r2SCAN+rVV10 gives the (101) surface of K3Au5In [Imma] a surface energy σ of 0.59 J/m^2.